According to r²SCAN, NiZrN₂ [Pnma] has a theoretical bandgap of 0.87 eV.